- cyclo[CH(CH2CH3)CH2CH2CH2CH2] on Si-terminated IrSi(011) (axes b < a < c): rev-vdW-DF2 (remark: this method missed its lab check on binding energies) harmonic-oscillator adsorption free energy at 10 Pa, 200 °C 0.57 eV, harmonic-oscillator adsorption free energy at 10 Pa, 300 °C 0.83 eV, harmonic-oscillator adsorption free energy at 10 Pa, 400 °C 1.08 eV
- MoOBr2 on Si-terminated Mo3Si(110): RPBE//rev-vdW-DF2 (remark: the same calculation in rev-vdW-DF2 missed its lab check on binding energies) harmonic-oscillator adsorption free energy at 10 Pa, 200 °C -0.86 eV, harmonic-oscillator adsorption free energy at 10 Pa, 300 °C -0.55 eV, harmonic-oscillator adsorption free energy at 10 Pa, 400 °C -0.25 eV
- SiHBr3 adsorbed on Si-terminated hexagonal MoSi2(10-11): optB88-vdW//rev-vdW-DF2 (remark: the same calculation in rev-vdW-DF2 missed its lab check on binding energies) harmonic-oscillator adsorption free energy at 10 Pa, 200 °C 0.66 eV, harmonic-oscillator adsorption free energy at 10 Pa, 300 °C 0.91 eV, harmonic-oscillator adsorption free energy at 10 Pa, 400 °C 1.16 eV
- CH3C(CH2)CH3 on Al-terminated RuAl(100): r2SCAN+rVV10//rev-vdW-DF2 (remark: the same calculation in rev-vdW-DF2 missed its lab check on binding energies) harmonic-oscillator adsorption free energy at 10 Pa, 200 °C 0.60 eV, harmonic-oscillator adsorption free energy at 10 Pa, 300 °C 0.87 eV, harmonic-oscillator adsorption free energy at 10 Pa, 400 °C 1.13 eV